First-principles data

InGaZnO4 (R3m) with Sr on 6.25% of the Zn sites (7.7×10²⁰ cm⁻³), crystal with Ga and Zn in separate layers, periodic array of neutral dopants, at the undoped r2SCAN lattice, site symmetry m | r2SCAN (remark: not checked against measurements) | relative change in lattice parameter c on relaxing the cell: 0.692 % | stress-free strain perpendicular to c: 0.194 % | Δa/a per unit doping concentration: 4.70 Å³ | calculated energy gap change attributable purely to doping-induced lattice strain: -0.050 eV
Si3Ge (P-4m2) with Mg on 2.08% of the Si sites (7.5×10²⁰ cm⁻³), ordered alloy, periodic array of neutral dopants, site beside 2 Si and 2 Ge, at the undoped r2SCAN lattice, site symmetry mm2 | r2SCAN (remark: not checked against measurements) | relative change in lattice parameter c on relaxing the cell: 0.463 % | stress-free strain perpendicular to c: 0.167 % | Δa/a per unit doping concentration: 3.52 Å³ | calculated energy gap change attributable purely to doping-induced lattice strain: 0.003 eV